Tl₂BaS₂ (R3̄m, rhombohedral) was studied in r²SCAN+rVV10, where its single-crystal elastic constant C44 equals 25.37 GPa and its Poisson's ratio (Hill) equals 0.272.